Calculated properties

formula	space group	functional	formation energy per atom [eV per atom]
ordered Cd₀.₇₅Zn₀.₂₅S₀.₁₂₅Se₀.₈₇₅	P3m1	DFT-r2SCAN	-0.77
Mo1 N6 Nb2 Zr3	P3m1	vdW-DF2	-1.16